With r2SCAN on HSE06 geometries, we obtain for the (Si_B–O_N) defect complex in h-boron nitride (P63/mmc, no. 194) (at the measured lattice, charge -1, spin 1/2, about C1 symmetry, nucleus: B with 3 N at 1.43 to 1.46 Å, 2.69 Å from the atom with the most spin) (remark: this charge is never the stable one; in a test radical the isotropic part was over 25% off the all-electron value) an isotropic hyperfine parameter a for ¹¹B of 12.7 MHz and a dipolar hyperfine coupling T of ¹¹B (A∥ = a_iso + 2T) of 0.97 MHz.